The (11-20) face of wurtzite CdS (space group P63mc) (10.5 Å film) was studied in RPBE (remark: doubtful: it includes the strain energy of another functional's geometry), where its surface energy equals 0.24 J/m². Within revPBE+D3, the (001) face of SnS2 (space group Fd-3m) (10.5 Å film) (remark: doubtful: it includes the strain energy of another functional's geometry) is found to have a surface energy of 0.48 J/m². Within DFT (r2SCAN), the (110) face of TiHfSi4 (space group F222) (8.5 Å film) is found to have a surface energy of 2.20 J/m². The (001) face of ReSTe (space group F-43m) (5.1 Å film) was studied in DFT (PBE), where its surface energy equals 0.51 J/m². The (010) surface of W2Co2BP (space group Pmn21) (5.8 Å film) was studied in MACE-MPA-0 (machine-learned potential), where its surface energy equals 2.60 J/m². The (11-20) face of BiInZnNi (space group P3m1) (8.6 Å film) was studied in DFT (PBEsol), where its surface energy equals 0.84 J/m². Within MACE-MPA-0 (machine-learned potential), the (110) face of Pd2CoMn (space group Pmmm) (8.9 Å film) is found to have a surface energy of 1.47 J/m². The (010) face of Al4P3As (space group Cm) (5.9 Å film) was studied in DFT (PBEsol), where its surface energy equals 1.00 J/m². Within DFT (r2SCAN), the (100) face of Ga5P2As2Sb (space group Imm2) (8.0 Å film) (remark: doubtful: it includes the strain energy of another functional's geometry) is found to have a surface energy of 0.70 J/m². The (010) face of CuCa2 (space group Pnma) (4.1 Å film) was studied in DFT (PBEsol), where its surface energy equals 0.69 J/m². The (110) face of CoMnTi2 (space group P4/mmm) (4.2 Å film) was studied in DFT (PBE) (remark: doubtful: it includes the strain energy of another functional's geometry), where its surface energy equals 2.41 J/m². Within PET-MAD-S 1.6+D3(BJ) (machine-learned potential), the (010) face of Ga3AlAs2Bi2 (space group Cm) (4.3 Å film) is found to have a surface energy of 0.52 J/m². Within DFT (r2SCAN), the (100) face of tetragonal GeAs (13.1 Å film) (remark: doubtful: it includes the strain energy of another functional's geometry) is found to have a surface energy of 0.64 J/m². The (110) face of PtMg2Li (space group Fm-3m) (4.5 Å film) was studied in WC (remark: doubtful: it includes the strain energy of another functional's geometry), where its surface energy equals 1.01 J/m². Within DFT-LDA, the (001) surface of monoclinic HfO2 (space group P21/c) (10.3 Å film) (remark: doubtful: it includes the strain energy of another functional's geometry) is found to have a surface energy of 1.97 J/m². Within DFT (PBE), the (11-20) face of anti-CdI2-type Ti2O (space group P-3m1) (4.5 Å film) is found to have a surface energy of 2.07 J/m².